First-principles data

Q: What does PBEsol on HSE06 geometries give for S on As's site next to a vacancy of Ga in zinc-blende GaAs (F-43m) (charge -1, spin 1/2, about Cs symmetry, nucleus: S with 3 Ga at 2.37 Å, part of the defect, 3.93 Å from the atom with the most spin) (remark: the isotropic part lacks core polarization)?
A: The isotropic component of the sulfur-33 hyperfine interaction is -0.15 MHz and the dipolar part T of the ³³S hyperfine tensor (A∥ = A_iso + 2T) is 0.46 MHz.

Q: What does r2SCAN on HSE06 geometries give for the (Sn_Hf + Sn_Hf) complex in monoclinic HfO2 (P2_1/c) (charge -1, spin 1/2, about C1 symmetry, nucleus: Hf with 7 O at 2.06 to 2.24 Å, 4.0 Å from the atom with the most spin) (remark: this charge is never the stable one; the isotropic part lacks core polarization)?
A: The Hf-177 isotropic HFCC is 9.01 MHz and the ¹⁷⁷Hf anisotropic hyperfine parameter b (A∥ = a + 2b) is 0.87 MHz.

Q: What does PBE0-D3(BJ)/SMD//B3LYP-D4 give for hydrolytic cleavage of the tantalum–oxygen bond of the Ta2O5 model compound TaO(OH)2-OTaO(OH)2 by H3O⁺ in aqueous acid (1 M etchant, +3 explicit H2O, hydrolytic cleavage) (remark: this method missed its lab check; includes the metal's uptake of water; the metal may hold too few waters; forms with a further bridge, which can be much lower, were left out)?
A: The ΔG of the reactant complex vs. separated reactants (25 °C) is -72.7 kJ mol⁻¹, the ΔGTS relative to the free reactants for Ta–O bond scission at 25 °C is -10.0 kJ mol⁻¹ and the free energy of the product complex with respect to the isolated reactants at 25 °C is -24.6 kJ mol⁻¹.

Task: estimate the ωB97M-V//ωB97X-D3(BJ) result for the gas-phase dissociation Nb(tBu)F4⁻ → NbF4⁻ + tBu (remark: not checked against measurements).
Answer: dissociation energy at 0 K 2.03 eV

Q: What does r2SCAN meta-GGA give for the (V_Al + Sc_Al) complex in wurtzite AlN (lowest-energy configuration for each charge state) (remark: not checked against measurements)?
A: The P_min (q = -1, EF at VBM), lowest principal value of the elastic dipole tensor Pij (P > 0 for expansion) is -1.9 eV, the middle of the three eigenvalues of the elastic dipole P, charge state q = -1, Fermi level pinned at the VBM, P > 0 for expansion is 20.2 eV and the largest eigenvalue of the defect force-dipole tensor at charge -1, with the Fermi level at the valence band edge (positive when the defect expands the lattice) is 21.8 eV.

Q: What does HSE06 on r2SCAN+rVV10 geometries give for In/Y co-substituted wurtzite AlN with cation-site fractions of 8.33% In and 8.33% Y (unstressed, one Al40In4Y4N48 SQS, uniform polarity inversion across the flat-layer hexagonal state)?
A: The calculated band gap (at the transition state) is 3.58 eV.

Task: estimate the DFT (PBEsol) result for the band of the O-H stretch of weakly hydrogen-bonded OH bonded to Si (2 modes per cell) at the reacting site before the step O-MoCl4* + BEt3 → O-MoEtCl3* + BEt2Cl (earlier: MoCl5 binds at O-H and loses Cl as HCl) on hydroxylated α-cristobalite SiO2(101) (single silanols, 4.9 OH/nm²) (supercell cross-section 1.6 nm²) (remark: not checked against measurements).
Answer: IIR per cell (E ⊥ surface) 210 km/mol

Q: What does binary-encounter-Bethe (BEB) theory on Hartree-Fock orbitals with an ωB97M-V threshold give for gaseous VEt4 (name: tetraethylvanadium) (remark: not checked against measurements)?
A: The maximum of the total ionization cross section σ_ion(E) for electron collisions is 26.3 Å² and the incident electron energy at maximum ionization cross section is 75 eV.

Task: estimate the DLPNO-CCSD(T)/CBS//B3LYP-D4 plus ωB97M-V/SMD solvation result for the formation of InCl2(OH)(H2O) and In(OH)3(H2O) from H2O and In(OH)2(OInCl2(H2O))(H2O) in aqueous solution (undissociated species, c = 1 mol/L, pure H2O as implicit solvent only) (remark: checked against only a few measurements).
Answer: free energy of reaction ΔGr (T = 25 °C) 41.1 kJ mol⁻¹

Q: What does PBEsol on r2SCAN geometries give for interstitial Pd in W2C (P-31m) (remark: not checked against measurements)?
A: The dissolution energy of Pd, referenced to bulk Pd is 4.16 eV.

Task: estimate the HSE06 hybrid DFT result for the (La_Hf + C_O) complex in HfZrO4 (Pc) (polar orthorhombic phase, Hf and Zr in alternate (001) planes, charge 0, spin 1/2, on the O site with 2 Hf and 2 Zr at a mean 2.19 Å, about C1 symmetry, nucleus: O with 2 Hf at 2.02 to 2.23 Å and 1 Zr at 2.14 Å, 2.83 Å from the atom with the most spin) (remark: this charge is never the stable one).
Answer: ¹⁷O A-tensor eigenvalue of smallest magnitude -3.48 MHz, oxygen-17 hyperfine interaction tensor eigenvalue with the middle absolute value -3.67 MHz, oxygen-17 hyperfine interaction tensor eigenvalue farthest from zero -13.9 MHz and core-polarization contribution to the ¹⁷O isotropic hyperfine coupling constant 2.60 MHz

Q: What does r2SCAN + Landauer transport give for θ-CuAl2 (112)[1-10] STGB containing Sn substituted for Cu (areal solute density 1.21 atoms/nm²) (remark: this method missed its lab check on pure metals' clean boundaries; may include another fault beside the boundary; a lower structure may exist; may not be converged)?
A: The solute-induced increase in specific grain boundary resistance is 0.064 fΩ m², the resistance-area product is 0.652 fΩ m², the electron reflection coefficient R (mean) is 39.3 % and the Landauer conductance divided by cross-sectional area is 0.6034 ×10¹⁵ S/m².

Task: estimate the r2SCAN on HSE06 geometries result for Au_Zr in monoclinic ZrO2 (P2_1/c) (charge 0, spin 1/2, about C1 symmetry, nucleus: Au with 4 O at 1.94 to 2.01 Å, part of the defect, 3.03 Å from the atom with the most spin) (remark: transition-metal guests' couplings missed their lab check; this charge is never the stable one).
Answer: isotropic hyperfine parameter a for ¹⁹⁷Au 6.24 MHz and dipolar part T of the ¹⁹⁷Au hyperfine coupling (A∥ = a_iso + 2T) 0.58 MHz

Q: What does LAK on r2SCAN geometries give for an O atom (bonded to 2 Ga and 1 Zn; 2.87 Å from the defect) at an O vacancy with one H 2.5 Å away (charge -1; as H on metal; the missing O was bonded to 2 In and 2 Zn; the metals nearest to the vacant site are In at 1.7 Å, Zn at 1.8 Å, In at 2.1 Å, Zn at 2.3 Å and Ga at 3.4 Å) in InGaZnO4 in a low-density amorphous state at 5.24 g/cm³ (remark: such values missed their lab check; a learned potential made the glass; it may ionize in a larger cell; metals trap two of the electrons, and in HSE06 such forms are almost never as stable as charge +1)?
A: The nuclear quadrupole coupling constant C_Q of ¹⁷O is 4.67 MHz.

Task: estimate the HSE06 on r2SCAN+rVV10 geometries result for Li/Si co-substituted wurtzite AlN with cation-site fractions of 8.33% Li and 16.7% Si (relaxed lattice parameters and positions (zero stress), one Al36Si8Li4N48 SQS, no configurational averaging) (remark: this method missed its lab check).
Answer: calculated band gap (counting any defect levels) 3.82 eV

Q: What does ωB97X-D3(BJ) give for the gas-phase addition WOF4 + HCOOH → W(HCOO)(OH)F4 (remark: a species has a lower isomer)?
A: The S(products) − S(reactants) at 298 K and 1 bar is -137.8 J/(mol K) and the ZPE correction to ΔH_rxn is -3.2 kJ mol⁻¹.

Q: What does DFT-LDA give for anatase TiO2 with 1 Gd for Ti and 1 Ta for Ti in 16 formula units (lowest arrangement found, stress-free, space group P1, the ideal anatase cell's axes a ≤ b, single domain at 0 K and fixed strain) (remark: the same calculation in r2SCAN+rVV10 missed its lab check; the cell is polar, so this may be a frozen ferroelectric's response)?
A: The effective dielectric constant along the a axis over a ±1 MV/cm field range is 72.1, the induced polarization P_ind (1 MV/cm, E ∥ a, stiffer sense) is 5.23 μC/cm², the energy stored per unit volume at 1 MV/cm along a, in the less easily polarised sense is 2.40 J/cm³, the P(1 MV/cm) − P(0) along a in the softer sense is 7.36 μC/cm² and the energy-storage density W at E = 1 MV/cm (E ∥ a, softer sense) is 2.87 J/cm³.

Task: estimate the ωB97M-V/SMD//B3LYP-D4 result for the aqueous cleavage of the Sn-O bond of Sn(CH3)(OH)2-OSn(OH)2CH3 (a cluster model of a tin-oxo resist) by HF2⁻ with NH4⁺ (explicit solvation by 3 extra waters, 1 molar etchant in preassociated form, bond from metal to entering group formed first) (remark: this method missed its lab check; the change with temperature is unreliable; the metal has fewer neighbors than in many solids, so may react far more easily than its film; the metal may hold too few waters; ωB97M-V's barriers on metals are below measured ones; forms with a further bridge, which can be much lower, were left out).
Answer: ΔG‡ at 80 °C (maximum rise in G from the reactants or any prior minimum) 32.6 kJ mol⁻¹ and log10 of the pseudo-first-order Eyring rate constant per bond in s⁻¹ at 80 °C and 1 mol/L preassociated etchant 8.0

Task: estimate the r2SCAN ΔSCF on r2SCAN+rVV10 geometries result for an N atom (in C8H26HfN4; bonded to 2 C and Hf; one of 2 alike) of reacted Hf(NMe2)4 (turned into C8H26HfN4 (with H2 from the slab, on O)) on amorphous Ta2O5 with 4.7 OH groups/nm² (θ = 0.79 nm⁻²) (remark: its lab check passed, but had no case like this; one small patch, and a learned potential made the glass; the surface is metastable, as it has a lower form; other products may be lower).
Answer: BE(N 1s) relative to E_vac of the surface prior to adsorption (single-line experimental calibration) 402.73 eV

Q: What does r2SCAN-D4/SMD//B3LYP-D4 give for the aqueous cleavage of the Ge-H bond of Ge(GeH3)3-H (a cluster model of germanium) by HF with H3O⁺ (3 extra explicit H2O, [preassociated etchant] = 1 M, direct route, no adduct) (remark: this method missed its lab check)?
A: The ΔG of the reactant complex vs. separated reactants (25 °C) is 25.8 kJ mol⁻¹, the activation free energy ΔG‡ for Ge–H scission with Ge–F bond formation and 3 H transfers at 25 °C (referenced to infinitely separated reactants) is 124.2 kJ mol⁻¹ and the free energy of the product complex with respect to the isolated reactants at 25 °C is 15.3 kJ mol⁻¹.

Q: What does r2SCAN meta-GGA give for an In atom (bonded to 6 O; 3.03 Å from the defect) at interstitial H (charge -1; as a hydroxyl; nearest metals In at 2.6 Å, In at 2.6 Å, Ga at 2.8 Å, Ga at 2.9 Å and In at 2.9 Å) in amorphous In-Ga oxide (In:Ga = 2:1) (remark: not checked against measurements; a learned potential made the glass; it may ionize in a larger cell; metals trap two of the electrons, and in HSE06 such forms are almost never as stable as charge +1; includes a lasting rearrangement of the glass; without the cell's charged background, about 0.2 eV higher per unit of positive charge; with the core hole its sign may differ)?
A: The initial-state In 1s core-level shift (CLS) from the mean In binding energy in the defect-free film is -0.41 eV and the initial-state contribution to the In 1s binding energy shift, referenced to the same atom with no defect present is -0.26 eV.

Task: estimate the r2SCAN meta-GGA result for He hopping between interstitial positions in TaN (P-62m) (at the highest-energy transition state for diffusion along [001], He coordinated by 3 Ta and 3 N).
Answer: Bader charge on He -0.11 e and V_Bader(He) 3.3 Å^3

Task: estimate the RPBE//rev-vdW-DF2 result for dissociation of Ru(C6H6)(chd)* into Ru(cyclo[CCHCHCHCHCH])(chd)* and H* on Ru(10-15) predosed with 5.9 CO per nm² (1.69 nm² cell, chd: 1,3-cyclohexadiene) (remark: an adsorbate's ring lies on the surface, and has nearly left its metal).
Answer: activation energy from the adsorbed reactant 0.57 eV

Q: What does ωB97M-V/C-PCM//B3LYP-D4 give for Si–O bond cleavage in Si(OSiH3)F2-OSiH3 (a cluster model of SiO2) by F⁻ in aqueous solution (cluster-continuum, 1 added explicit waters, etchant at 1 M, addition–elimination via an adduct) (remark: this method missed its lab check; in ωB97M-V/SMD it lies below a neighboring minimum, so is no barrier from that side; with so few waters the separated reactants lie too high, so the etchant seems too reactive)?
A: The ΔG of TS2 vs. separated reactants (Si–O formation, 25 °C) is -23.2 kJ mol⁻¹.